{"formula": "BiTeSe4", "sg": "P-1", "case": "sheet, 1 layer", "xc": "rVV10", "mean nearest-neighbour (NN) spacing [Å]": 2.862, "distance between the outermost atomic planes [Å]": 3.506, "unit cell dimension a [Å]": 4.002, "length of lattice vector b [Å]": 6.934}
{"formula": "niobium(IV) sulfide", "sg": "P-6m2", "case": "two-dimensional crystal, 2-layer", "xc": "r²SCAN+D3(BJ)", "mean nearest-neighbour (NN) spacing [Å]": 2.472, "distance between the outermost atomic planes [Å]": 9.092, "average interlayer spacing [Å]": 5.983}
{"formula": "Ta3GeSi5", "sg": "C2", "case": "(001)-oriented surface, 19.8-Å-thick slab", "xc": "DFT (r2SCAN)", "remark": "doubtful: the cell may not be fully relaxed", "mean nearest-neighbour (NN) spacing [Å]": 2.553, "distance between the top and bottom atomic planes of the slab [Å]": 18.06, "minimum interatomic distance [Å]": 2.490}
{"formula": "Ni5Cu", "sg": "P-6m2", "case": "(11-20)-oriented surface, 3.7-Å-thick slab", "xc": "DFT (PBEsol)", "mean nearest-neighbour (NN) spacing [Å]": 2.325, "distance between the top and bottom atomic planes of the slab [Å]": 2.430, "minimum interatomic distance [Å]": 2.256}
{"formula": "SrPdP", "sg": "I41md", "case": "(100) surface, 8.4 Å film", "xc": "DFT (r2SCAN)", "mean nearest-neighbour (NN) spacing [Å]": 2.585, "distance between the top and bottom atomic planes of the slab [Å]": 6.566, "minimum interatomic distance [Å]": 2.301}
{"formula": "VGa3", "sg": "I4/mmm", "case": "(100)-oriented surface, 9.2-Å-thick slab", "xc": "DFT (r2SCAN)", "mean nearest-neighbour (NN) spacing [Å]": 2.616, "distance between the top and bottom atomic planes of the slab [Å]": 7.613, "minimum interatomic distance [Å]": 2.511}
{"formula": "zirconium disulphide", "sg": "R-3m", "case": "two-dimensional crystal, 3-layer", "xc": "HSE06+D3", "mean nearest-neighbour (NN) spacing [Å]": 2.557, "distance between the outermost atomic planes [Å]": 15.22, "average interlayer spacing [Å]": 6.174}
{"formula": "zirconium(IV) fluoride", "sg": "Ccce", "case": "two-dimensional crystal, 2-layer", "xc": "HSE06+D3", "mean nearest-neighbour (NN) spacing [Å]": 2.115, "distance between the outermost atomic planes [Å]": 7.282, "average interlayer spacing [Å]": 5.101}
{"formula": "Te2O3F2", "sg": "P-1", "case": "two-dimensional crystal, 2-layer", "xc": "HSE06+D3", "mean nearest-neighbour (NN) spacing [Å]": 1.897, "distance between the outermost atomic planes [Å]": 12.48, "average interlayer spacing [Å]": 6.540}
{"formula": "YPtPdIn", "sg": "F-43m", "case": "(110) surface, 11.8 Å film", "xc": "DFT (r2SCAN)", "mean nearest-neighbour (NN) spacing [Å]": 2.836, "distance between the top and bottom atomic planes of the slab [Å]": 9.734, "minimum interatomic distance [Å]": 2.764}
{"formula": "NbV4Fe5", "sg": "P4/mmm", "case": "(110)-oriented surface, 4.0-Å-thick slab", "xc": "DFT (PBEsol)", "remark": "doubtful", "mean nearest-neighbour (NN) spacing [Å]": 2.332, "distance between the top and bottom atomic planes of the slab [Å]": 2.304, "minimum interatomic distance [Å]": 2.295}
{"formula": "V3Ru5", "sg": "Pbam", "case": "(100)-oriented surface, 5.2-Å-thick slab", "xc": "DFT (r2SCAN)", "mean nearest-neighbour (NN) spacing [Å]": 2.379, "distance between the top and bottom atomic planes of the slab [Å]": 4.037, "minimum interatomic distance [Å]": 2.272}
{"formula": "Mg2ZnSi", "sg": "Amm2", "case": "(010)-oriented surface, 11.7-Å-thick slab", "xc": "DFT (r2SCAN)", "mean nearest-neighbour (NN) spacing [Å]": 2.543, "distance between the top and bottom atomic planes of the slab [Å]": 9.946, "minimum interatomic distance [Å]": 2.362}
{"formula": "Ba4PtP", "case": "slab model of the (001) surface, ≈10-Å-thick layer with the outermost Pt substituted by Rh, indices in the ordered crystal's lattice basis", "xc": "DFT (PBEsol)", "mean nearest-neighbour (NN) spacing [Å]": 2.967, "distance between the outermost atomic planes [Å]": 6.667, "substituent–host NN distance in the slab [Å]": 2.794}
{"formula": "Sc2PtPdGa4", "sg": "Amm2", "case": "(010)-oriented surface, 8.4-Å-thick slab", "xc": "DFT (r2SCAN)", "mean nearest-neighbour (NN) spacing [Å]": 2.601, "distance between the top and bottom atomic planes of the slab [Å]": 6.491, "minimum interatomic distance [Å]": 2.525}
{"formula": "PdNi2Al3", "sg": "P4/mmm", "case": "(110)-oriented surface, 4.1-Å-thick slab", "xc": "DFT (r2SCAN)", "mean nearest-neighbour (NN) spacing [Å]": 2.455, "distance between the top and bottom atomic planes of the slab [Å]": 2.120, "minimum interatomic distance [Å]": 2.420}